First-principles data

| formula | symmetry | system | functional | remark | ballistic electrical conductance per unit transverse length [G₀/nm] | specific ballistic conductance G<sub>b</sub>/A [×10¹⁵ S/m²] | per-area ballistic conductance ratio (G/A)/(G/A)_bulk | electrical conductivity normalized to the bulk value for the same constant relaxation time |
|---|---|---|---|---|---|---|---|---|
| Al3Sc | Pm-3m | free-standing 0.71 nm thick (111) film, 3 atomic layers, with 3.5 Cl atoms/nm² adsorbed in an ordered layer on the top face, 300 K, current along [10-1] | r2SCAN | not checked against measurements | 2.67 | 0.292 | 0.512 | 0.243 |